Simulation summary

Br6Cs3Rb2Tl (space group C2/m) | r2SCAN+rVV10 shifted to the HSE06 gap | E_onset (direct absorption, α = 1/μm) 4.77 eV | calculated absorption onset relative to the band gap 0.10 eV | E_onset (direct absorption, α = 10/μm) 5.38 eV | α at 589 nm (direct transitions only) 0.00 per μm | maximum theoretical PV efficiency for a 0.5-micrometer-thick absorber (direct absorption only) 0.0 %
C10H11NO3S (space group P-1) | r2SCAN+rVV10 shifted to the HSE06 gap | E_onset (direct absorption, α = 1/μm) 3.54 eV | calculated absorption onset relative to the band gap 0.08 eV | E_onset (direct absorption, α = 10/μm) 3.59 eV | α at 589 nm (direct transitions only) 0.00 per μm | maximum theoretical PV efficiency for a 0.5-micrometer-thick absorber (direct absorption only) 1.1 %
PuO(CO3) (space group P63/mmc) | r2SCAN shifted to the HSE06 gap | E_onset (direct absorption, α = 1/μm) 3.89 eV | calculated absorption onset relative to the band gap 0.63 eV | E_onset (direct absorption, α = 10/μm) 3.93 eV | α at 589 nm (direct transitions only) 0.00 per μm | maximum theoretical PV efficiency for a 0.5-micrometer-thick absorber (direct absorption only) 0.3 %
CaO3Sn (space group I4/mcm) | r2SCAN shifted to the HSE06 gap | E_onset (direct absorption, α = 1/μm) 4.30 eV | calculated absorption onset relative to the band gap 0.24 eV | E_onset (direct absorption, α = 10/μm) 5.13 eV | α at 589 nm (direct transitions only) 0.00 per μm | maximum theoretical PV efficiency for a 0.5-micrometer-thick absorber (direct absorption only) 0.0 %
IKNiO6 (space group P312) | r2SCAN shifted to the HSE06 gap | E_onset (direct absorption, α = 1/μm) 3.31 eV | calculated absorption onset relative to the band gap 0.03 eV | E_onset (direct absorption, α = 10/μm) 3.50 eV | α at 589 nm (direct transitions only) 0.00 per μm | maximum theoretical PV efficiency for a 0.5-micrometer-thick absorber (direct absorption only) 2.2 %
C14H18F2N6O6 (space group P-1) | r2SCAN+rVV10 shifted to the HSE06 gap | E_onset (direct absorption, α = 1/μm) 4.61 eV | calculated absorption onset relative to the band gap 0.03 eV | E_onset (direct absorption, α = 10/μm) 4.62 eV | α at 589 nm (direct transitions only) 0.00 per μm | maximum theoretical PV efficiency for a 0.5-micrometer-thick absorber (direct absorption only) 0.0 %
C14H14BrNO5 (space group P21) | r2SCAN+rVV10 shifted to the HSE06 gap | E_onset (direct absorption, α = 1/μm) 4.24 eV | calculated absorption onset relative to the band gap 1.32 eV | E_onset (direct absorption, α = 10/μm) 4.44 eV | α at 589 nm (direct transitions only) 0.00 per μm | maximum theoretical PV efficiency for a 0.5-micrometer-thick absorber (direct absorption only) 0.5 %
HKO8P2Zr (space group P2/c) | r2SCAN shifted to the HSE06 gap | E_onset (direct absorption, α = 1/μm) 6.25 eV | calculated absorption onset relative to the band gap 0.07 eV | E_onset (direct absorption, α = 10/μm) 6.61 eV | α at 589 nm (direct transitions only) 0.00 per μm | maximum theoretical PV efficiency for a 0.5-micrometer-thick absorber (direct absorption only) 0.0 %
Cd2KO10P3 (space group P21/m) | r2SCAN shifted to the HSE06 gap | E_onset (direct absorption, α = 1/μm) 6.36 eV | calculated absorption onset relative to the band gap 0.89 eV | E_onset (direct absorption, α = 10/μm) 7.23 eV | α at 589 nm (direct transitions only) 0.00 per μm | maximum theoretical PV efficiency for a 0.5-micrometer-thick absorber (direct absorption only) 0.0 %
B2H11LiN2 (space group P21/c) | r2SCAN+rVV10 shifted to the HSE06 gap | E_onset (direct absorption, α = 1/μm) 6.48 eV | calculated absorption onset relative to the band gap 0.12 eV | E_onset (direct absorption, α = 10/μm) 7.98 eV | α at 589 nm (direct transitions only) 0.00 per μm | maximum theoretical PV efficiency for a 0.5-micrometer-thick absorber (direct absorption only) 0.0 %
zavaritskite (BiOF) (space group P4/nmm) | r2SCAN shifted to the HSE06 gap | E_onset (direct absorption, α = 1/μm) 4.63 eV | calculated absorption onset relative to the band gap 0.80 eV | E_onset (direct absorption, α = 10/μm) 5.14 eV | α at 589 nm (direct transitions only) 0.00 per μm | maximum theoretical PV efficiency for a 0.5-micrometer-thick absorber (direct absorption only) 0.0 %
AgBaF4 (space group C2/c) | r2SCAN shifted to the HSE06 gap | E_onset (direct absorption, α = 1/μm) 3.72 eV | calculated absorption onset relative to the band gap 0.89 eV | E_onset (direct absorption, α = 10/μm) 3.80 eV | α at 589 nm (direct transitions only) 0.00 per μm | maximum theoretical PV efficiency for a 0.5-micrometer-thick absorber (direct absorption only) 0.3 %
BiO6TaTi (space group P-31c) | r2SCAN shifted to the HSE06 gap+SOC | E_onset (direct absorption, α = 1/μm) 3.05 eV | calculated absorption onset relative to the band gap 0.34 eV | E_onset (direct absorption, α = 10/μm) 3.90 eV | α at 589 nm (direct transitions only) 0.00 per μm | maximum theoretical PV efficiency for a 0.5-micrometer-thick absorber (direct absorption only) 3.9 %
BaCs4F6 (space group R-3c) | r2SCAN shifted to the HSE06 gap | E_onset (direct absorption, α = 1/μm) 7.75 eV | calculated absorption onset relative to the band gap 0.29 eV | E_onset (direct absorption, α = 10/μm) 8.65 eV | α at 589 nm (direct transitions only) 0.00 per μm | maximum theoretical PV efficiency for a 0.5-micrometer-thick absorber (direct absorption only) 0.0 %
LiO4PPb (space group Pna21) | r2SCAN shifted to the HSE06 gap | E_onset (direct absorption, α = 1/μm) 5.25 eV | calculated absorption onset relative to the band gap 0.46 eV | E_onset (direct absorption, α = 10/μm) 5.74 eV | α at 589 nm (direct transitions only) 0.00 per μm | maximum theoretical PV efficiency for a 0.5-micrometer-thick absorber (direct absorption only) 0.0 %
ordered Mg0.5Hg0.5Br2 (space group R-3m) | r2SCAN+rVV10 shifted to the HSE06 gap | E_onset (direct absorption, α = 1/μm) 3.77 eV | calculated absorption onset relative to the band gap 0.52 eV | E_onset (direct absorption, α = 10/μm) 4.14 eV | α at 589 nm (direct transitions only) 0.00 per μm | maximum theoretical PV efficiency for a 0.5-micrometer-thick absorber (direct absorption only) 0.6 %